capacitor at V = 0 (film: wurtzite Ga0.67Sc0.33N (0001), both electrodes: TiC (111) with Ti termination), 8 cation planes thick, ordered alloy with zigzag chains of the rarer cation, rock-salt TiC strained to fit the film, single domain, at the interface that the polarization points toward by r²SCAN+rVV10 (remark: not checked against measurements; the electrode is strained by up to 6.3%; an interface reacted; the film reconstructed here) => areal density of contacts from the film's N to the electrode's Ti 31.7 per nm², shortest length of contacts from the film's N to the electrode's Ti 1.98 Å, mean length of contacts from the film's N to the electrode's Ti 2.05 Å, areal density of contacts from the film's Ga to the electrode's Ti 17.6 per nm², shortest length of contacts from the film's Ga to the electrode's Ti 2.76 Å, mean length of contacts from the film's Ga to the electrode's Ti 3.05 Å